First-principles data

When ScInGaN3 (No. 156) (ε_[1-100] = +2.25%, uniaxial) is calculated with DFT-PBE, the mean transverse strain ε_trans is -0.651 %.
We ran DFT-PBEsol on Ga3N2As (P3m1) (-0.5% biaxial strain in the (0001) plane) and found that its average volume per atom is 14.6 Å³/atom.
When Ge5C3 (P-43m) is calculated with DFT (LDA), the theoretical Vickers hardness (H_v, empirical model) is 14.94 GPa, the speed of sound (longitudinal, polycrystalline) is 6.873 km s⁻¹, the transverse elastic wave velocity in the polycrystal is 4.127 km s⁻¹ and the Debye temperature Θ_D from the average sound velocity is 560.5 K.
When BaCu2SnSe4 (No. 40) (biaxially strained by -2.4% in the (100) plane) is calculated with PET-OMAD-S (machine-learned potential), the energy difference ΔE with respect to the unstrained lattice is 5.658 meV/atom and the avg. in-plane stress (+ = tension) is -1.511 GPa.
When ScAl5N6 (No. 146) (biaxially strained by +3% in the (11-20) plane) is calculated with DFT (LDA) (remark: doubtful), the energy difference ΔE with respect to the unstrained lattice is 18.32 meV/atom.
We ran PW91 on Mg3P2 (No. 164) and found that its wavenumber of the lowest-lying optical phonon at the Brillouin zone centre (negative if imaginary) is 168.0 1/cm.
We ran PET-MAD-S 1.6 (machine-learned potential) on AuBe (No. 221) and found that its E_f is -0.06 eV per atom.
We ran LAK on ordered TiSi0.625Ge0.375 (No. 6) (remark: doubtful: it includes the strain energy of another functional's geometry) and found that its E_f is -0.48 eV per atom.
When LiTaO3 (No. 63) is calculated with DFT-HSE06, the computed minimum direct band gap is 5.378 eV. Experimentally, LiTaO3 (R3c) has a smallest direct gap of 4.9 eV (298 K).
When RuCoSi2 (No. 4) ([010]–[100] shear strain: +3.6%) is calculated with DFT-PBEsol, the mean nearest-neighbour distance is 2.321 Å, the minimum first-shell distance around Co is 2.294 Å and the distance from cobalt to the furthest atom in its first coordination sphere is 2.875 Å.
We ran HSE03 on Hf3VS8 (No. 164) (biaxially strained by +1% in the (0001) plane) and found that its largest single-site spin moment (m_max) is 1.141 μB.
When Pd2Pt6GeSi7 (Pm) (on the lattice of Pd2Ni6GeSi7) is calculated with DFT-PBEsol, the computed VBM–CBM gap is 0.00 eV.
We ran PBE+SOC on HgSO4 (No. 216) (at 8 gigapascals) and found that its conduction-band effective mass is 0.51 m_e.
We ran DFT-PBE on Ba3Pb2SnO9 (No. 65) (at 10 gigapascals) (remark: doubtful) and found that its density of states within about 0.4 eV of the Fermi energy is 0.051 states/eV per atom.
When Hf2ZrGeSi2N8 (No. 5) (ε_[010] = +1%, uniaxial) is calculated with DFT-PBEsol, the distance from silicon to the furthest atom in its first coordination sphere is 1.772 Å and the mean transverse strain ε_trans is -0.359 %.
We ran DFT-PBEsol on AuAgHg2 (No. 25) (biaxially strained by -2.25% in the (001) plane) and found that its total DOS at the Fermi energy is 0.321 states/eV per atom and its avg. in-plane stress (+ = tension) is -2.064 GPa.
We ran AM05 on NbGe2 (No. 70) (same cell size and shape as NbSi2) and found that its total DOS at the Fermi energy is 0.398 states/eV per atom.
When ZrGeO4 (No. 119) (at 6 gigapascals) is calculated with HSE06@PBE, the computed VBM–CBM gap is 4.93 eV.
When BaHg2Si2Se7 (No. 7) is calculated with HSE06@PBE, the computed VBM–CBM gap is 1.85 eV.
When NbVO5 (No. 8) is calculated with DFT-PBE, the orientationally averaged effective hole mass (harmonic average) is 2.191 m_e.
We ran DFT (LDA) on ordered CeSi0.5Ge0.5 (No. 31) and found that its net magnetization is 0.19 μ_B/atom.
We ran r2SCAN+D3(BJ)-ATM on Mo4Se4TeS3 (Cm) and found that its orientationally averaged effective hole mass (harmonic average) is 0.923 m_e.
When a sheet of GeSc2Te4 is calculated with DFT-PBEsol, the wavenumber of the lowest-lying optical phonon at the Brillouin zone centre (negative if imaginary) is 39.91 1/cm.
We ran HSE06@PBE on cubic RbZnF3 (biaxially strained by +2% in the (110) plane) and found that its computed VBM–CBM gap is 6.18 eV.